{"formula": "AsTeF", "sg": "P6_3mc, hexagonal", "xc": "PBEsol", "volume [Å³/atom]": 21.4}
{"formula": "Al2Te2BrI", "sg": "Cm, monoclinic", "xc": "optPBE-vdW", "lowest optical phonon at the zone centre (negative if imaginary) [cm⁻¹]": 33.02}
{"formula": "wurtzite ZnS", "sg": "P6_3mc, hexagonal", "case": "-0.8% axial strain in the [11-20] direction", "xc": "PET-OMAD-S (machine-learned potential)", "mean lattice thermal conductivity at 300 K [W/(m K)]": 42.13, "lattice thermal conductivity across the c axis at 300 K [W/(m K)]": 42.10, "lattice thermal conductivity along the c axis at 300 K [W/(m K)]": 42.21, "mean lattice thermal conductivity at 300 K with a single isotope of each element [W/(m K)]": 48.09, "measured": "unstrained ZnS (F-43m): thermal conductivity = 27 W/(m K) (m-ZnS grade); unstrained ZnS (cubic, F-43m): thermal conductivity = 0.27 W/(cm K) (300 K); unstrained ZnS (wurtzite, P63mc): thermal conductivity = 27 W/(m K) (in the basal plane)"}
{"formula": "In5AlP6", "sg": "Pmm2, orthorhombic", "case": "using the In5AlAs6 cell parameters", "xc": "r2SCAN0", "theoretical band gap [eV]": 1.87}
{"formula": "VAu5", "sg": "P2/m, monoclinic", "case": "biaxial ε_∥ = +1.5%, (001) plane", "xc": "r²SCAN", "volume [Å³/atom]": 17.4}
{"formula": "ZrVBi", "sg": "I4/mmm", "xc": "AM05", "density of states within about 0.2 eV of the Fermi level [states/eV per atom]": 0.854, "spin polarisation near the Fermi level [%]": -8.10, "largest spin moment on one atom [μB]": 0.479}
{"formula": "Sr6SiGeO2", "sg": "Imm2, orthorhombic", "xc": "mTASK", "hole mass (harmonic mean over directions) [m_e]": 0.234}
{"formula": "Cd4HgS5", "sg": "I-4, tetragonal", "xc": "PET-OMAD-S (machine-learned potential)", "volume [Å³/atom]": 24.8}
{"formula": "In4I2BrCl", "sg": "Cm, monoclinic", "xc": "HSE06", "remark": "doubtful: it includes the strain energy of another functional's geometry", "energy of mixing from In2IBr and In2ICl in the P-1 structure [meV/atom]": -0.292}
{"formula": "MgHgGe2As4", "sg": "I-4, tetragonal", "xc": "r2SCANh", "theoretical band gap [eV]": 0.80}
{"formula": "RbLi2YCl6", "sg": "R-3, rhombohedral", "case": "P = 6 GPa", "xc": "PBEsol", "lowest optical phonon at the zone centre (negative if imaginary) [cm⁻¹]": 51.33, "mean electronic relative permittivity": 2.982, "long-wavelength refractive index (mean over directions)": 1.727, "birefringence (extraordinary less ordinary index)": -0.092}
{"formula": "BaTiF6", "sg": "R-3m", "xc": "PBEsol", "volume [Å³/atom]": 14.1}
{"formula": "PtPd2", "sg": "Cmcm, orthorhombic", "case": "using the PtNi2 cell parameters", "xc": "PBEsol+DMFT", "largest lasting moment of a d shell in the paramagnet [μB]": 0.067, "largest instantaneous moment of a d shell [μB]": 0.750, "mass enhancement of the quasiparticles": 1.065}
{"formula": "Ag2CuPS4", "sg": "I-4, tetragonal", "xc": "SCAN+rVV10", "theoretical band gap [eV]": 1.56}
{"formula": "Ta4AuIn3", "sg": "P4/mmm, tetragonal", "xc": "r²SCAN", "density of states within about 0.2 eV of the Fermi level [states/eV per atom]": 0.509}
{"formula": "Ti3SnC", "sg": "Pm-3m", "xc": "PBEsol", "bulk modulus [GPa]": 162}
{"formula": "Si", "sg": "Ia-3, cubic", "xc": "PBEsol", "shear modulus (Hill average) [GPa]": 61.57, "Young's modulus (Hill average) [GPa]": 150.3, "elastic constant C11 [GPa]": 172.2, "elastic constant C12 [GPa]": 48.60, "elastic constant C44 [GPa]": 61.43, "Poisson's ratio (Hill average)": 0.221, "measured": "Si (Fd-3m): shear modulus = 65.97 GPa (298 K), Young's modulus = 165 GPa; Si (cubic, Fd-3m): Poisson's ratio = 0.28"}
{"formula": "CsKTe", "sg": "P42/mmc", "xc": "PBEsol+D3(BJ)", "lowest optical phonon at the zone centre (negative if imaginary) [cm⁻¹]": 38.63}
{"formula": "Y2Pd2O5", "sg": "P4_2/m, tetragonal", "xc": "WC", "mean electron mass [m_e]": 1.31}
{"formula": "NbTaSi2C4", "sg": "P3m1", "case": "-2.4% uniaxial strain along [11-20], other dimensions held", "xc": "PBEsol", "theoretical band gap [eV]": 0.00}
{"formula": "fluorite-type PtSn2", "xc": "r2SCAN+rVV10", "energy of formation [eV/atom]": -0.49}
{"formula": "TmZn2", "sg": "Imma, orthorhombic", "xc": "PBEsol", "density of states within about 0.4 eV of the Fermi level [states/eV per atom]": 2.835, "spin polarisation near the Fermi level [%]": -77.78, "largest spin moment on one atom [μB]": 1.330}
{"formula": "Ge2O3", "sg": "R-3", "xc": "r²SCAN", "hole mass (harmonic mean over directions) [m_e]": 0.681}
{"formula": "Sc2HfN3", "sg": "Immm, orthorhombic", "xc": "BEEF-vdW", "volume [Å³/atom]": 11.6}